DFT results

| Compound | System | Functional | Remark | d_min(H_molecule–Cl_surface) [angstrom] | Bader net charge of the adsorbate [e] |
|---|---|---|---|---|---|
| m-HfO2(-111) with surface chlorine in both bridging (6.9 nm⁻²) and terminal (2.3 nm⁻²) positions | bis(ethylbenzene)molybdenum adsorbed, lateral cell area: 1.31 nm² | r2SCAN+rVV10 | an electron probably moves on adsorption; includes the strain of a crowded layer | 2.76 | 0.35 |